Computed values

| Formula | Method | Shortest distance across [Å] | Interface dipole [eV] |
|---|---|---|---|
| Ag (110) on top of HoAuSn (110), lattice match 2 | r2SCAN+rVV10 | 2.69 | 0.185 |
| rock-salt NbN (100) on top of CsBr (110), lattice match 2 | r2SCAN+rVV10 | 3.08 | 0.993 |
| Fm-3m PrH2(111) on R-3m KNdTe2(10-14) | r2SCAN+rVV10 | 2.40 | -0.318 |
| ZrN (100) on top of BAsO₄ (100) | r2SCAN+rVV10 | 1.98 | -4.73 |